1. LaRu3Pb2 (P6/mmm), P = 1.5 GPa: DFT-PBE density of states within about 0.2 eV of the Fermi level 1.064 states/eV per atom, spin polarisation near the Fermi level -15.39 %, largest spin moment on one atom 0.265 μB
2. Au (Fm-3m): PBE+SOC density of states within about 0.2 eV of the Fermi level 0.302 states/eV per atom, mean Fermi velocity 12.70 10⁵ m/s
3. Sr2Hf2SiCl5 (Immm): DFT-PBEsol (remark: doubtful) density of states within about 0.2 eV of the Fermi level 0.239 states/eV per atom
4. Ni3Fe (C2/m), (001) biaxial strain, ε = +0.5%: DFT-PBE density of states within about 0.2 eV of the Fermi level 1.236 states/eV per atom, mean Fermi velocity 2.490 10⁵ m/s, spin polarisation near the Fermi level -73.68 %, largest spin moment on one atom 2.731 μB, energy relative to the unstrained cell 0.469 meV/atom, mean in-plane stress, positive in tension 1.404 GPa [experiment: unstrained Ni3Fe (phase not stated): ordered moment 2.97 μB (for Fe, ordered alloy, order about 0.9 assumed, neutron diffraction)]
5. Pt2Co2SiTi3 (Pm): r²SCAN+rVV10 density of states within about 0.2 eV of the Fermi level 0.514 states/eV per atom
6. ZnPb3 (P63/mmc): revPBE density of states within about 0.2 eV of the Fermi level 0.498 states/eV per atom, energy relative to the Fm-3m structure -0.95 meV/atom
7. FeSi (F-43m): DFT-PBE density of states within about 0.2 eV of the Fermi level 1.511 states/eV per atom, mean Fermi velocity 2.020 10⁵ m/s, spin polarisation near the Fermi level -70.39 %, largest spin moment on one atom 1.115 μB
8. SnPtTe4 (P2/m), +1.2% [010] uniaxial strain: DFT-PBEsol density of states within about 0.2 eV of the Fermi level 0.378 states/eV per atom, energy relative to the unstrained cell 0.874 meV/atom, uniaxial stress, positive in tension 0.909 GPa